Simulation summary

With HSE06, we obtain for monoclinic LiCuGa2O4 (Pc, monoclinic) a magnetic moment per atom of 0.00 μB per atom.
Calculations on tetragonal AgAu4 (I4/m, tetragonal) with r2SCAN yield a calculated density of 17.02 g cm⁻³, a formation energy with respect to competing phases of 3 meV per atom, an atomization energy per atom of 3.33 eV/atom and an electronic DOS g(EF) of 0.26 per eV per atom.
With r2SCAN, we obtain for a monoclinic In32GeBi30Te(001) slab (Cm, monoclinic) an Ead of H using r²SCAN of 0.33 eV, an Ead of Cl using r²SCAN of -0.31 eV and an E_ads(H) − E_ads(Cl) (r2SCAN) of 0.64 eV.
Calculations on rhombohedral Li2CdAs4O12 (R-3, rhombohedral) with r2SCAN+rVV10 yield an atomic volume of 10.2 Å³/atom.
Calculations on monoclinic Ba2Pt2O5 (P21/m, monoclinic) with r2SCAN+U yield an atomic volume of 16.7 Å³/atom.
With r2SCAN, we obtain for orthorhombic CuBe2P2N5 (C2221, orthorhombic) an optical dielectric constant calculated with r2SCAN of 5.23.
With RPBE, we obtain for an antiperovskite La3InO(100) slab (Pm-3m, cubic) (remark: on the La2O side of (100), next to La) an E_ads(dissociated N2, adjacent fragments, RPBE) of -2.62 eV.
Calculations on a monoclinic Ca2Sc5O9(10-2) slab (C2/m, monoclinic) with r2SCAN yield a work function of 3.37 eV.
With r2SCAN, we obtain for Zr3AuGa (Pmc21) an atomic volume of 20.6 Å³/atom.
With HSE06, we obtain for PbGaF7 (P3121) a calculated minimum vertical gap between the valence and conduction bands of 4.89 eV.
Calculations on rhombohedral Li3InO3 (R-3c, rhombohedral) with r2SCAN+rVV10 yield a calculated density of 3.96 g cm⁻³, a formation energy with respect to competing phases of 108 meV per atom and an atomization energy per atom of 4.19 eV/atom. When Li3InO3 (P-3c1) is measured, the density is 4.4 g/cm³ (single crystal, X-ray density, X-ray diffraction).
Calculations on rhombohedral Zr2CN (R-3m, rhombohedral) with r2SCAN yield an area-weighted mean surface energy from the Wulff construction of 1.60 J m-2, a dominant facet family's share of the equilibrium crystal shape (ECS) area of 100 %, an equilibrium crystal shape (ECS) flatness of 1, an elongation of the equilibrium morphology of 1, a Wulff crystal sphericity of 0.81 and a formation energy E_f of 5 nm NPs of -1.339 eV/atom.
Calculations on tetragonal Gd2Lu2ScH5O5 (I-4m2, tetragonal) with HSE06 yield an atomic volume of 11.7 Å³/atom.
With r2SCAN, we obtain for tetragonal Ba3Pb2O7 (P42/mnm, tetragonal) a magnetic moment per atom of 0.00 μB per atom.
With r2SCAN+rVV10, we obtain for tetragonal Ta7InTe2 (P4/mmm, tetragonal) an atomic volume of 21.9 Å³/atom.
With r2SCAN, we obtain for orthorhombic YPdIn2 (Cmcm, orthorhombic) a rigidity modulus of 41 GPa and a Young modulus of 107 GPa.